First-principles data

formula, space group, case, method, strain along the (0001) plane normal [%]
BaNiF6, R-3m, +4.5% biaxial strain in the (0001) plane, HSE, -1.951
TiTaNbMo6, P312, +1.5% biaxial strain in the (0001) plane, r²SCAN, -1.899
MgHg4S2Se3, R3m, -2.25% biaxial strain in the (0001) plane, r²SCAN, 2.061
ZnSbAs, P3m1, -1.5% biaxial strain in the (0001) plane, r²SCAN, 1.413
Sr2LaFe3O9, P-3m1, -1% biaxial strain in the (0001) plane, r²SCAN, 0.562
Sb3AsS3, R-3m, -0.75% biaxial strain in the (0001) plane, r2SCAN+D3(BJ), 1.133
NiAgCu5, R3m, +2% biaxial strain in the (0001) plane, r²SCAN, -1.554
ZrNb3Se8, R-3m, +2.4% biaxial strain in the (0001) plane, r2SCAN+rVV10, -1.168
LaF2I, R-3m, +1.5% biaxial strain in the (0001) plane, r2SCAN+D3(BJ), -0.729
InAlO3, R3c, -0.5% biaxial strain in the (0001) plane, r²SCAN, 0.351
WN, P63mc, +0.8% biaxial strain in the (0001) plane, r²SCAN, -0.542
Hf2Sn3S4Se6, P3m1, +0.75% biaxial strain in the (0001) plane, r2SCAN+D3(BJ), -0.485
U2Co3Si, P63/mmc, +1.2% biaxial strain in the (0001) plane, GGA-PBEsol, -0.885
PtNi2Ge4, R-3m, -2.4% biaxial strain in the (0001) plane, r²SCAN, 1.533
Cr3MnSe8, R-3m, -4.5% biaxial strain in the (0001) plane, rev-vdW-DF2, 4.666
AgSnGaF6, P3, -1.5% biaxial strain in the (0001) plane, r2SCAN+rVV10, 1.350